According to r2SCANh, Ag$_{2}$VI$_{3}$O$_{11}$ in No. 61 (on the r2SCAN+rVV10 structure) has a theoretical least direct gap of 1.75 eV.